First-principles data

- Cl transfer from adsorbed Al(N(CH₃)₂)3Cl to the Al-terminated NiAl(100) surface to leave adsorbed Al(N(CH₃)₂)3: optB88-vdW//rev-vdW-DF2 (remark: the same calculation in rev-vdW-DF2 missed its lab check; DFT didn't follow the whole path) reaction barrier measured from the adsorbed reactant 0.56 eV
- the reaction Rh(acac)(CO)2* → Rh(CO)2* + acac* on Rh(211) precovered with 7.9 O per nm², 1.78 nm² cell, acac: acetylacetonate: RPBE//rev-vdW-DF2 (remark: the surface itself rearranges; DFT didn't follow the whole path; the reactant is unbound in this method, so this means little) reaction barrier measured from the adsorbed reactant 1.32 eV
- reaction Ru(EtCp)(dmpd)* → Ru(cyclo[C(CH2CH3)CCHCHCH])(dmpd)* + H* on Ru(10-15) precovered with 5.9 NH per nm², 1.69 nm² cell, dmpd: 2,4-dimethylpentadienyl: optB88-vdW//rev-vdW-DF2 (remark: the same calculation in rev-vdW-DF2 missed its lab check on clean surfaces' barriers; the layer rearranges into a higher form than its reference, and a lower one may exist; the search may have missed a lower arrangement of the layer) reaction barrier measured from the adsorbed reactant 1.15 eV, E_TS relative to the gas-phase reactant -1.01 eV
- dissociation step *Hf(CH₃O)(CH₃) → *Hf(CH₃O) + *CH₃ on the (100) facet of HfN terminated by both Hf and N: RPBE//rev-vdW-DF2 reaction barrier measured from the adsorbed reactant 1.50 eV
- reaction Al(hfac)* → Al* + hfac* on Al-terminated θ-CuAl2(001) precovered with 8.2 F per nm², 1.83 nm² cell, hfac: hexafluoroacetylacetonate: RPBE//rev-vdW-DF2 (remark: the surface itself rearranges; the barrier may be too high, as the path starts above the reactants' lowest state; the layer rearranges into a higher form than its reference, and a lower one may exist; may include a further rebuilding of the surface) reaction barrier measured from the adsorbed reactant 2.03 eV
- SiCl₃N(CH₃)₂* dissociation to SiCl₂N(CH₃)₂* and Cl* on NiSi(010) with mixed Ni/Si termination (indexed with b < a < c): RPBE//rev-vdW-DF2 (remark: the reactant is unbound in this method, so this means little) reaction barrier measured from the adsorbed reactant 0.72 eV
- Ir(acac)(CO)₂(a) → Ir(acac)(CO)(a) + CO(a) over Ir(111) carrying a preadsorbed Al layer of 11.2 per nm², 1.61 nm² cell, acac: acetylacetonate: RPBE//rev-vdW-DF2 (remark: the surface itself rearranges; a bond is so stretched that an adsorbate may be little more than its pieces; the layer rearranges into a higher form than its reference, and a lower one may exist; it may split as it lands; the search may have missed a lower arrangement of the layer; a lower path, on which other bonds change too, may exist; DFT didn't follow the whole path) reaction barrier measured from the adsorbed reactant 0.59 eV
- MoO₂I₂* → MoOI₂* + O* on Mo(110) precovered with 5.3 I/nm², simulation cell of 1.12 nm² in the surface plane: optB88-vdW//rev-vdW-DF2 (remark: the same calculation in rev-vdW-DF2 missed its lab check on clean surfaces' barriers; the layer rearranges into a higher form than its reference, and a lower one may exist; the barrier may be too high, as the path starts above the reactants' lowest state) reaction barrier measured from the adsorbed reactant 1.07 eV
- reaction Rh(CH2CHCH2)(CO)2* → Rh(CH2CHCH2)(CO)* + CO* on Si-terminated MnP-type RhSi(011) (axes b < a < c) precovered with 7.6 Cl per nm², simulation cell of 1.58 nm² in the surface plane: optB88-vdW//rev-vdW-DF2 (remark: the same calculation in rev-vdW-DF2 missed its lab check on clean surfaces' barriers; the layer rearranges into a higher form than its reference, and a lower one may exist) reaction barrier measured from the adsorbed reactant 0.13 eV, E_TS relative to the gas-phase reactant -0.94 eV
- reaction Mo(N(CH3)2)4* → Mo(CH3NCH2)(N(CH3)2)3* + H* on Si-terminated tetragonal MoSi2(112) precovered with 19.4 Mo per nm², simulation cell of 1.65 nm² in the surface plane: RPBE//rev-vdW-DF2 reaction barrier measured from the adsorbed reactant 0.49 eV, E_TS relative to the gas-phase reactant -1.54 eV
- elementary step SiHBr₂* + * → SiBr₂* + H* on W(110): r²SCAN+rVV10//rev-vdW-DF2 (remark: the same calculation in rev-vdW-DF2 missed its lab check; a reactant or product has no intact minimum; further bonds break past the saddle) reaction barrier measured from the adsorbed reactant 0.12 eV
- the reaction CoH(PF3)4* → Co(PF3)4* + H* on Si-terminated CoSi2(111) precovered with 4.7 I per nm², 1.49 nm² cell: RPBE//rev-vdW-DF2 (remark: the reactant is unbound in this method, so this means little) reaction barrier measured from the adsorbed reactant 1.85 eV
- the reaction Al(C2H5)3* → Al(C2H5)2* + C2H5* on Al/Sc-terminated Al3Sc(111) precovered with 6.9 Br per nm², 1.16 nm² cell: optB88-vdW//rev-vdW-DF2 (remark: the same calculation in rev-vdW-DF2 missed its lab check on clean surfaces' barriers) reaction barrier measured from the adsorbed reactant 1.07 eV, E_TS relative to the gas-phase reactant 0.25 eV
- CNH* → CN* + H* on Si/Ti-terminated Ti₅Si₃(0001): r²SCAN+rVV10//rev-vdW-DF2 (remark: the same calculation in rev-vdW-DF2 missed its lab check; run without spin, with rev-vdW-DF2's change with spin added; the program warned about an electronic state; an adsorbed atom has sunk below the surface) reaction barrier measured from the adsorbed reactant 0.02 eV
- cleavage of SiH₄* into SiH₃* + H* on a δ-Ni₂Si(100) slab (cell axes b < a < c) terminated by Ni and pre-covered by 13.4 Si per nm², simulation cell of 1.05 nm² in the surface plane: rev-vdW-DF2 (remark: this method missed its lab check on clean surfaces' barriers; the surface itself rearranges) reaction barrier measured from the adsorbed reactant 0.59 eV, activation barrier for the back reaction starting from separately adsorbed products 1.87 eV, E_TS relative to the gas-phase reactant 0.30 eV
- dissociative splitting of H₂(ads) to 2 H(ads) over Si-terminated Mo₅Si₃ (110): RPBE//rev-vdW-DF2 (remark: the path may rise further; probably too high; only an estimate, as no saddle converged) reaction barrier measured from the adsorbed reactant 0.23 eV, E_TS relative to the gas-phase reactant 0.25 eV